Simulation summary

According to LAK on r2SCAN geometries, InGaZnO4:Sc (R3m) at a doping concentration of 7.7×10²⁰ cm⁻³ (6.25% of Ga replaced) (periodically doped crystal, Ga and Zn segregated by layer, neutral dopants, cell held at the pristine r2SCAN size and shape, no spin-orbit interaction) (remark: not checked against measurements) has a center of the conduction-band Sc d level relative to the valence band edge of 5.53 eV, a minimum energy E_min of the Sc d-derived band in the CB (vs. VBM) of 5.32 eV, an upper edge of the Sc d level in the conduction band relative to the VBM of 5.74 eV, a proportion of states occupied in the conduction-band Sc d level of 0.0 % and a Sc contribution to the Sc d-derived level in the conduction band of 52 %.